Computed values

With HSE06, we obtain for Al on In's site with added F near the interface of amorphous HfO2 on amorphous In2O3 (3.0 Å into the amorphous In2O3 from interface 1) (remark: one site in one model; not checked against measurements) a binding energy (positive if bound) relative to a free F atom (charge +1 before and after) of 3.83 eV, a binding energy (positive if bound) relative to a free F atom (charge 0 before and after) of 2.96 eV, a binding energy (positive if bound) relative to a free F atom (Fermi level at the VBM of amorphous In2O3) of 1.63 eV and a binding energy (positive if bound) relative to a free F atom (Fermi level at mid-gap of amorphous In2O3) of 2.65 eV.
Calculations on a Si dangling bond (backed by two Si and one Ge) with added F near the interface of HfO2/SiO2 on Si0.5Ge0.5(001) strained to Si (interface 4: lower (001) face of Si<sub>0.5</sub>Ge<sub>0.5</sub> abutting SiO<sub>2</sub>, 0.6 Å into Si<sub>0.5</sub>Ge<sub>0.5</sub>) with HSE06 (remark: one site in one model; the site was built around H, so may be tight; a lower structure may be missing; not checked against measurements) yield a binding energy (positive if bound) relative to a free F atom (charge 0 before and after) of 5.34 eV, a binding energy (positive if bound) relative to a free F atom (Fermi level at the VBM of Si0.5Ge0.5) of 5.34 eV, a binding energy (positive if bound) relative to a free F atom (Fermi level at mid-gap of Si0.5Ge0.5) of 5.27 eV and a binding energy (positive if bound) relative to a free F atom (Fermi level at the CBM of Si0.5Ge0.5) of 4.90 eV.
Calculations on F at an O vacancy near the interface of amorphous Al<sub>2</sub>O<sub>3</sub> with SnO(001) (depth in SnO = 2.7 Å, relative to interface 1) with HISS (remark: one site in one model; its depth differs with its charge; not checked against measurements) yield a binding energy (positive if bound) relative to a free F atom (charge 0 before and after) of 4.52 eV.
With r2SCAN, we obtain for oxygen-vacancy–fluorine complex near the interface of an amorphous La<sub>2</sub>O<sub>3</sub> film on amorphous HfO<sub>2</sub> (0.5 Å deep in a-HfO<sub>2</sub>, measured from interface 1) (remark: one site in one model; not checked against measurements) a binding energy (positive if bound) relative to a free F atom (charge +1 before and after) of 7.03 eV and a binding energy (positive if bound) relative to a free F atom (Fermi level at the CBM of amorphous La2O3) of 6.07 eV.
With HISS, we obtain for an N dangling bond (backed by two Ga and one Al) with added F near the interface of Si3N4 on the polar faces of Al0.25Ga0.75N (1.0 Å into the Al0.25Ga0.75N from interface 2, the N face, (000-1), of Al0.25Ga0.75N against Si3N4) (remark: one site in one model; the defect moves or rebonds away from this site; the site was built around H, so may be tight; a lower structure may be missing; the passivant doesn't stay bonded at the defect; a nearby site is lower; a lower state of another sort isn't counted; its depth differs with its charge; not checked against measurements) a binding energy (positive if bound) relative to a free F atom (Fermi level at the VBM of Al0.25Ga0.75N) of 1.23 eV.
With HISS, we obtain for an undercoordinated C site (three Si neighbors, one dangling bond) to which F has been added near the boundary between SiO<sub>2</sub> and the polar planes of 4H-SiC (model 2) (0.9 Å inside 4H-SiC from interface 2, SiO<sub>2</sub>/4H-SiC on the (000-1) C face) (remark: one site in one model; the site was built around H, so may be tight; a lower structure may be missing; not checked against measurements) a binding energy (positive if bound) relative to a free F atom (charge 0 before and after) of 3.51 eV, a binding energy (positive if bound) relative to a free F atom (Fermi level at the VBM of 4H-SiC) of 3.51 eV, a binding energy (positive if bound) relative to a free F atom (Fermi level at mid-gap of 4H-SiC) of 3.51 eV and a binding energy (positive if bound) relative to a free F atom (Fermi level at the CBM of 4H-SiC) of 1.95 eV.
With HISS, we obtain for the F-decorated V_N near the interface between Si<sub>3</sub>N<sub>4</sub> and the polar GaN surfaces (3.4 Å deep in a-Si<sub>3</sub>N<sub>4</sub> on Ga-face GaN (0001), interface 1) (remark: one site in one model; not checked against measurements) a binding energy (positive if bound) relative to a free F atom (charge 0 before and after) of 5.76 eV, a binding energy (positive if bound) relative to a free F atom (Fermi level at the VBM of GaN) of 7.59 eV, a binding energy (positive if bound) relative to a free F atom (Fermi level at mid-gap of GaN) of 5.56 eV and a binding energy (positive if bound) relative to a free F atom (Fermi level at the CBM of GaN) of 5.38 eV.
With HISS, we obtain for a near-interface V_As plus F for Al<sub>2</sub>O<sub>3</sub> on As-terminated In<sub>0.5</sub>Ga<sub>0.5</sub>As(001) (1.1 Å beneath the top (001) surface of In<sub>0.5</sub>Ga<sub>0.5</sub>As, As-terminated, in contact with Al<sub>2</sub>O<sub>3</sub>, interface 1) (remark: one site in one model; not checked against measurements) a binding energy (positive if bound) relative to a free F atom (charge +2 before and after) of 6.03 eV, a binding energy (positive if bound) relative to a free F atom (charge +1 before and after) of 5.25 eV, a binding energy (positive if bound) relative to a free F atom (charge 0 before and after) of 5.86 eV, a binding energy (positive if bound) relative to a free F atom (Fermi level at the VBM of In0.5Ga0.5As) of 5.36 eV, a binding energy (positive if bound) relative to a free F atom (Fermi level at mid-gap of In0.5Ga0.5As) of 5.71 eV and a binding energy (positive if bound) relative to a free F atom (Fermi level at the CBM of In0.5Ga0.5As) of 5.54 eV.
Calculations on tin substituting for gallium together with added fluorine near the amorphous HfO<sub>2</sub>/amorphous InGaZnO<sub>4</sub> interface (6.2 Å deep in a-InGaZnO<sub>4</sub>, measured from interface 1) with HSE06 (remark: one site in one model; not checked against measurements) yield a binding energy (positive if bound) relative to a free F atom (Fermi level at the VBM of amorphous InGaZnO4) of 0.83 eV, a binding energy (positive if bound) relative to a free F atom (Fermi level at mid-gap of amorphous InGaZnO4) of 2.14 eV and a binding energy (positive if bound) relative to a free F atom (Fermi level at the CBM of amorphous InGaZnO4) of 3.45 eV.
Calculations on a V_N–F complex near the HfO<sub>2</sub>/GaN(0001) interface (in the GaN, 1.5 Å away from interface 1 with HfO<sub>2</sub>, gallium face (0001)) with r2SCAN (remark: one site in one model; the defect moves or rebonds away from this site; includes a wider rearrangement of the stack; not checked against measurements) yield a binding energy (positive if bound) relative to a free F atom (charge +2 before and after) of 4.37 eV, a binding energy (positive if bound) relative to a free F atom (charge +1 before and after) of 3.04 eV, a binding energy (positive if bound) relative to a free F atom (Fermi level at the VBM of GaN) of 3.17 eV and a binding energy (positive if bound) relative to a free F atom (Fermi level at mid-gap of GaN) of 4.14 eV.
With r2SCAN, we obtain for oxygen-vacancy–fluorine complex near the interface of an amorphous La<sub>2</sub>O<sub>3</sub> film on amorphous SiO<sub>2</sub> (1.8 Å deep in a-La<sub>2</sub>O<sub>3</sub>, measured from interface 1) (remark: one site in one model; a nearby site is lower; a lower state of another sort isn't counted; includes a wider rearrangement of the stack; not checked against measurements) a binding energy (positive if bound) relative to a free F atom (charge +1 before and after) of 7.55 eV.
Calculations on an As vacancy with added F near the interface of Al2O3 on As-terminated GaAs(001) (0.7 Å into the GaAs from interface 1, the upper As-terminated (001) face of GaAs against Al2O3) with r2SCAN (remark: one site in one model; includes a wider rearrangement of the stack; the defect moves or rebonds away from this site; its depth differs with its charge; not checked against measurements) yield a binding energy (positive if bound) relative to a free F atom (Fermi level at mid-gap of GaAs) of 6.41 eV and a binding energy (positive if bound) relative to a free F atom (Fermi level at the CBM of GaAs) of 5.99 eV.